We ran GGA-PBEsol on a (001) film of Au3Ga2Al (about 10 Å thick ({001} on the underlying tetragonal axes), with Pt for the outermost Au) and found that its avg. NN distance rNN is 2.503 Å, its out-of-plane distance between the outermost atoms is 8.386 Å and its substituent–host nearest-neighbor distance in the film is 2.356 Å.
We ran GGA-PBEsol on NiCoMn₂ (100) in I4̄m2 (7.0 Å film) (remark: doubtful) and found that its E_surf is 3.15 J/m2.
We ran HSE on InCdAsS in R3m and found that its E_form is -0.55 eV per atom.
When Ti2PdS6 in P-1 is calculated with PET-OMAD-S+D3(BJ) (machine-learned potential), the minimum optical phonon frequency ω_min at the Γ point (imaginary modes negative) is 86.67 cm^-1.
We ran r²SCAN on PdPt₃Fe₄ in P1̄ and found that its net magnetization is 1.79 μ_B/atom.
When Al₃RhNb₂ in P6₃/mmc is calculated with RPA@r²SCAN, the E_form is -0.62 eV per atom.
We ran HSE06+D3 on a two-dimensional crystal of Ga₃InSe₃S in Pm (1 layer) and found that its theoretical lowest direct bandgap is 2.845 eV.
When a neutral N interstitial in PtAu in P4/nmm (36-atom cell) is calculated with HSE, the average DOS within approximately ±0.4 eV of the Fermi level is 0.455 states/eV per atom.
We ran GGA-PBEsol on Ga_Al (next to 8 Al and 4 Ti) in Al₄TaTi in I4̄m2 (1 in 16) and found that its substitutional energy is -0.12 eV.
We ran r²SCAN on RuLaAsO (100) in P4/nmm (8.2 Å film) and found that its average DOS within approximately ±0.2 eV of the Fermi level is 0.374 states/eV per atom.
We ran TASK on TaVMo2O11 in R3m and found that its theoretical lowest direct bandgap is 1.982 eV.
When the (001) surface of Al5Se8 in F-43m (10.4 Å film) is calculated with DFT-LDA, the work function Φ is 5.67 eV.